Simulation summary

Task: estimate the r2SCAN+rVV10 result for the (100) surface plane of Ba3Ge2N2 (P2_1/m) (Ge-terminated, with Ba beneath).
Answer: outward displacement of the outermost Ge atoms relative to the slab centre -0.15 angstrom

Q: What does r2SCAN give for Vac_Ge⁰ in RbGe3TaO9 (P-6c2) (Ge-rich)?
A: The total magnetic moment change ΔM is 0.0 Bohr magnetons.

Task: estimate the HSE06 result for the (101) surface of YScO3 (Ibca) (ending in ScO2 over O, from the bulk band edges).
Answer: CBM depth below vacuum 0.30 eV

Q: What does r2SCAN with HSE06 band edges give for Vac_O in La4Bi2O9 (P1) (site 1a at 0.17 0.6 0.58)?
A: The (2+/1+) level relative to the valence band maximum is 2.55 eV and the (2+/1+) level's depth below the conduction band minimum is 1.06 eV.